First-principles data

When the gas-phase addition RuO4 + BH3 → RuH(O)3(BH2O) is calculated with PBE0-D3(BJ)//ωB97X-D3(BJ) (remark: not checked against measurements; a species has a lower, rearranged form), the enthalpy of reaction at 298 K is -83.0 kJ/mol.
When e + InCl₂Br → Cl + InClBr+ + 2e (dissociative ionization, gas phase) is calculated with ωB97M-V//ωB97X-D3(BJ) (remark: not checked against measurements), the 0 K thermochemical threshold energy is 11.61 eV.
We ran a mean-field microkinetic model on rev-vdW-DF2 (worse than guessing on published processes) on thermal ALD of Mo3Si on Si-terminated Mo3Si(110) from Mo(N(CH3)2)4, then SiH3N(CH3)2 (doses: 10 Pa for 2 s then 100 Pa for 10 s, with 5 s purges) (remark: this model missed its lab check; growth from the precursor alone may be false; the model has no sink for the precursor's carbon, so any that stays limits growth; saturation is unsure, as dense layers rebuild the surface; no growth of Mo3Si, with solid C favoured; that may be false, as this functional puts deposition too far uphill; the precursor alone deposits more if its residues can form a compound; not yet steady) and found that its net Mo GPC at 100 °C is 0.025 atoms/nm² and its net Si GPC at 100 °C is 0.050 atoms/nm².
We ran rev-vdW-DF2 with spin-orbit coupling on an AbA BcB-stacked parallel heterobilayer of WS₂ atop MoS₂ (sites lettered from the bottom, anions in capitals, strained to a common lattice, doped by two symmetric gates, carriers at 300 K, atoms held fixed) (remark: not checked against measurements; rough if the carriers fill a light pocket) and found that its EF relative to the VBM (ps = 3×10¹³ cm⁻²) is -67 meV, its EF relative to the VBM (ps = 1×10¹³ cm⁻²) is -8 meV, its EF relative to the VBM (ps = 0.3×10¹³ cm⁻²) is 32 meV, its electron chemical potential referenced to the conduction band minimum (CBM) at n2D = 0.3×10¹³ cm⁻² is -41 meV, its electron chemical potential referenced to the conduction band minimum (CBM) at n2D = 1×10¹³ cm⁻² is -13 meV and its electron chemical potential referenced to the conduction band minimum (CBM) at n2D = 3×10¹³ cm⁻² is 5 meV.
We ran r²SCAN on an N dangling bond (backed by three Ga) near the interface of Al₂O₃ on GaN(0001) (1.1 Å into the GaN from interface 2, the N face, (000-1), of GaN against Al2O3, total charge +1, reaction: among the atoms of N-H + H on an anion, a step that breaks N-H and O-H and forms N-H, Al-O and O-H) (remark: one path at one site in one model; the reactants have a lower arrangement; not checked against measurements) and found that its energy change of the reaction (products minus reactants) is -0.92 eV.
We ran B3LYP-D4/C-PCM on aqueous [PH(O)2-F]⁻ (before any attack on the bond shown by the dash) and found that its distance between the central P and the leaving F is 1.624 Å.
We ran PBEsol on r²SCAN+rVV10 geometries on a vacuum-separated HfO₂ (111) slab containing 3 cation planes and constructed from the non-centrosymmetric orthorhombic structure (space group Pca2_1) (polar axis c, with 4 H2O taken up on each face per 45 Å² cell) (remark: not checked against measurements) and found that its energy of the parent bulk crystal relative to the bulk monoclinic (P21/c) phase is 60.0 meV per cation.
When the WOCl₄···CH₃OH precursor complex on the gas-phase protolysis pathway to WO(CH₃O)Cl₃ + HCl (singlet) is calculated with ωB97M-V//ωB97X-D3(BJ) (remark: not checked against measurements), the enthalpy relative to the separated reactants at 298 K is -75.6 kJ/mol.
We ran HSE06 on r²SCAN geometries on an O atom (bonded to 1 In, 1 Ga and 1 Zn; to 2 In and 1 Zn without the defect; 3.65 Å from the defect) at an O vacancy (charge 0; the missing O was bonded to 2 In, 1 Ga and 1 Zn; nearest metals In at 2.0 Å, In at 2.1 Å, Ga at 2.4 Å, Zn at 2.4 Å and In at 3.2 Å) in amorphous InGaZnO4 (remark: such values missed their lab check; a learned potential made the glass; the sign means little, as η is near 1) and found that its C_Q(¹⁷O) is 5.46 MHz.
We ran RPBE//rev-vdW-DF2 on the reaction Ru(Me-amd)2(CO)2* + H* → Ru(Me-amd)(CO)2* + HMe-amd* on Al-terminated RuAl(100) (HMe-amd: N,N'-dimethylacetamidine, Me-amd: N,N'-dimethylacetamidinate) (remark: this method puts whole depositions too far uphill) and found that its reaction energy with each species adsorbed separately is -2.48 eV.
We ran r²SCAN on an O atom (neighbours Ga at 1.83 Å (which has 4 O), Ga at 1.87 Å (3 O), Zn at 2.07 Å (5 O); 3.2 Å from the defect) at an O vacancy (charge +1; the missing O was bonded to 2 Ga and 2 Zn; nearest metals Zn at 1.7 Å, Ga at 1.8 Å, Ga at 2.2 Å, Zn at 2.9 Å and Ga at 3.6 Å) in gallium zinc oxide (amorphous, 1 Ga per 2 Zn) (remark: not checked against measurements; a learned potential made the glass; this form is never the stable one in HSE06) and found that its ¹⁷O isotropic hyperfine coupling constant is -39.7 MHz, its principal value of A(¹⁷O) with the smallest magnitude is -26.4 MHz, its intermediate-magnitude principal value of the ¹⁷O hyperfine tensor is -26.7 MHz and its ¹⁷O hyperfine principal value (largest in magnitude) is -65.9 MHz.
We ran r²SCAN on an In atom (bonded to 6 O; 2.63 Å from the defect) at interstitial H (charge +1; as a hydroxyl; nearest metals Ga at 2.4 Å, In at 2.5 Å, Ga at 2.5 Å, In at 2.5 Å and In at 2.6 Å) in amorphous In-Ga oxide (In:Ga = 3:1) (remark: such values missed their lab check, which had only other elements; a learned potential made the glass; the structure isn't a minimum in HSE06) and found that its C_Q (e²qQ/h) of ¹¹⁵In is 270 MHz and its quadrupolar asymmetry is 0.18.
When GaN in the flat-layer P6_3/mmc-type hexagonal structure (planarity imposed), 8.33% of cation sites occupied by Lu (clamped to the wurtzite phase's (0001) plane at -2% biaxial strain, one quasi-random Ga44Lu4N48 cell) is calculated with r²SCAN+rVV10, the effective number of nearest neighbors of Ga is 3.1, the average length of bonds to Ga is 1.841 Å, the effective number of nearest neighbors of Lu is 4.4, the average length of bonds to Lu is 2.153 Å, the effective number of nearest neighbors of N is 3.0 and the average length of bonds to N is 1.849 Å.
We ran LAK + Landauer transport on the Σ59 (7-13)[11-2] symmetric tilt grain boundary in CsCl-type RhAl (remark: the same calculation in r2SCAN missed its lab check on pure metals' clean boundaries) and found that its specific resistance is 4.06 fΩ m², its R̄ is 63.4 % and its ballistic Landauer conductance per unit area is 0.1561 ×10¹⁵ S/m².
When the reaction O-Zr(C5H5)(NMe2)2* + O3 → O-Zr(C5H5)(NMe2)(NMeCH2-OOOH)* (oxidant's insertion; following O-H* + ZrCp(NMe2)3 → O-Zr(C5H5)(NMe2)2* + HNMe2; the grafted Zr is bonded to one O of the surface) on α-cristobalite SiO₂(101) with 4.9 single Si-OH groups per nm² (1.63 nm² cell) is calculated with transition-state theory on rev-vdW-DF2//r²SCAN+rVV10 (remark: not checked against measurements; a lower path may exist; one determinant describes ozone poorly), the common logarithm of the barrier-crossing frequency per free site, in s⁻¹, from the gas at 1 Torr and 400 °C is 4.7.
We ran r²SCAN-D4/SMD//B3LYP-D4 on the aqueous cleavage of the Si-N bond of Si(CH3)(NH2)2-NHSiH3 (a cluster model of SiCN) by water (3 further explicit waters, in pure water, associative path) (remark: this method missed its lab check; in ωB97M-V/SMD it lies below a neighboring minimum, so is no barrier from that side) and found that its ΔG(TS3, H transfer) vs. separated reactants at 25 °C is 12.9 kJ/mol.
We ran transition-state theory with Eckart tunneling on PW6B95-D3(BJ)//ωB97X-D3(BJ) on the gas-phase reaction Al(CH3)3 + Si(OH)2(OSiH3)2 → Al(OSi(OH)(OSiH3)2)(CH3)2 + CH4 (second reactant: a molecular model of a geminal silanol; surface modeled: silica) (remark: not checked against measurements; overstated, as the saddle lies below the reactants) and found that its log10 k_HPL at 100 °C (k in cm³/molecule/s) is -11.6, its log10 k_HPL at 200 °C (k in cm³/molecule/s) is -12.4, its log10 k_HPL at 300 °C (k in cm³/molecule/s) is -12.9 and its log10 k_HPL at 400 °C (k in cm³/molecule/s) is -13.2.
When the reaction WCl5 → WCl4* + Cl* at a full inhibitor layer of aniline (bound by aniline → C6H6N* + ½ H2; 2.0 per nm²) on clean W(110) (1.48 nm² cell, gas at 10 Pa) is calculated with transition-state theory on rev-vdW-DF2//r²SCAN+rVV10 (remark: not checked against measurements; from a constrained structure, not a true saddle; the inhibitors move aside, over an unknown barrier; the product can fall back, so it assumes a further step that takes 1 s; with estimated vibrations), the log10(r_net / s⁻¹) per site at 250 °C, competing reactions neglected is 2.3, the log10(r_net / s⁻¹) per site at 400 °C, competing reactions neglected is 1.8 and the log10(r_net / s⁻¹) per site at 550 °C, competing reactions neglected is 1.5.
We ran r²SCAN on an O atom (bonded to 2 Ga and 1 Zn; 2.93 Å from the defect) at an O vacancy (charge 0; the missing O was bonded to 2 Ga and 1 Zn; nearest metals Ga at 1.6 Å, Ga at 1.6 Å, Zn at 2.4 Å, Zn at 3.2 Å and Zn at 3.6 Å) in non-crystalline In–Ga–Zn oxide with [In]:[Ga]:[Zn] = 1:1:2 (remark: not checked against measurements; a learned potential made the glass; with the core hole its sign may differ) and found that its initial-state chemical shift of the O 1s binding energy from its mean in the defect-free film is -0.06 eV and its O 1s binding energy shift without final-state effects, relative to the same atom in the absence of the defect is -0.09 eV.
When Cl substituting for Mo at the coincidence interface of tetragonal MoSi2(110) with Ti(0001) (one solute atom per 0.71 nm², matched at 4:9 surface cells, rotated by 0.1°, Ti strained by 2.8% and 2.5%) is calculated with RPBE (remark: the same calculation in r2SCAN missed its lab check; an idealized interface, with no sites tried inside the Ti; the conductor would break within itself first), the Rice-Wang embrittlement energy per solute atom, signed negative for embrittlers and positive for cohesion enhancers, solute ending up on the MoSi₂ fracture surface is -2.45 eV.
When gaseous C5F10O (name: perfluoro(3-methyl-2-butanone)) is calculated with binary-encounter-Bethe (BEB) theory on Hartree-Fock orbitals with an ωB97M-V threshold (remark: not checked against measurements), the Maxwell-averaged electron ionisation rate coefficient ⟨σv⟩ at Te = 2 eV is 3.1e-17 m³/s, the Maxwell-averaged electron ionisation rate coefficient ⟨σv⟩ at Te = 3 eV is 4.3e-16 m³/s, the Maxwell-averaged electron ionisation rate coefficient ⟨σv⟩ at Te = 5 eV is 5.3e-15 m³/s and the Maxwell-averaged electron ionisation rate coefficient ⟨σv⟩ at Te = 10 eV is 5.1e-14 m³/s.
When bis(tert-butylimido)bis(dimethylamido)molybdenum adsorbed on clean Ru(0001) (1.57 nm² cell) is calculated with transition-state theory on optB88-vdW//r²SCAN+rVV10 (remark: not checked against measurements), the activation energy of non-dissociative desorption at 250 °C (Arrhenius) is 3.36 eV, the log10 of the rate coefficient for molecular desorption in s⁻¹ at 150 °C is -16.2, the log10 of the rate coefficient for molecular desorption in s⁻¹ at 250 °C is -8.5, the log10 of the rate coefficient for molecular desorption in s⁻¹ at 350 °C is -3.3 and the log10 of the rate coefficient for molecular desorption in s⁻¹ at 450 °C is 0.4.
We ran B2GP-PLYP-D3(BJ)//ωB97X-D3(BJ) on the gas-phase dissociative electron attachment e⁻ + Mo(NtBu)H2 → MoH2 + NtBu⁻ (remark: not checked against measurements) and found that its 0 K thermochemical threshold energy is 4.55 eV.
We ran vdW-DF2 on NH on clean Co(0001) (coverage 1.19 per nm², intact) and found that its shortest interfacial N-Co bond, adsorbate N to substrate Co is 1.91 Å.